First-principles data

Hg3SSe2 [C2/c] was studied in BEEF-vdW, where its reciprocal of the direction-averaged inverse hole effective mass equals 0.917 mₑ.